Calculated properties

Within DFT-r2SCAN, ordered Sn0.5Ge0.5S0.5Se0.5 (R3m) is found to have an average volume per atom of 25 Å³/atom.
TiZr2Se4S2 (C2/m) was studied in rVV10, where its average volume per atom equals 24 Å³/atom.
Within r2SCAN+SOC, Ta3HfCN3 (P3m1) is found to have an average volume per atom of 11 Å³/atom.
In3GaAs4 (P-4m2) was studied in DFT (LDA), where its average volume per atom equals 26 Å³/atom.
ordered InP0.2Sb0.8 (R3m) (+1.5% (0001) biaxial strain) was studied in DFT-PBEsol, where its average volume per atom equals 33 Å³/atom.
Sr3GaO (Pm-3m) was studied in DFT (LDA), where its average volume per atom equals 25 Å³/atom.
Within optB86b-vdW, PbP (P-3m1) is found to have an average volume per atom of 24 Å³/atom.
VCu2NaSe4 (P-42m) was studied in HISS+SOC, where its average volume per atom equals 29 Å³/atom.